Computed values

Y6GeSb3Se2 in C2/m, No. 12 by r2SCAN+rVV10 -> ε_1 at 633 nm 7.8, imaginary part of the relative permittivity at 633 nm 11
K2NaNpCl6 in P21/c by HSE -> computed smallest direct gap 3.82 eV
ruthenium monosulfide (RuS) in P4/nmm, No. 129 by r2SCAN+rVV10 -> average net Bader charge per Ru atom 0.42 e, average net Bader charge per S atom -0.42 e
CuVS2 in P63/mmc, No. 194 by r²SCAN -> m* of holes parallel to the (001) plane 1.7 m₀, effective mass of holes in the c direction 4.9 m₀